DFT results

| compound | symmetry | functional | result |
|---|---|---|---|
| orthorhombic strontium calcium lead oxide (SrCaPb₂O₆) | Pmc2₁ | LMBJ | theoretical band gap 1.39 eV |
| tetragonal Ba5 O1 Sb2 Te1 | P4/mmm | HSE06 hybrid DFT | energy of formation -1.73 eV/atom |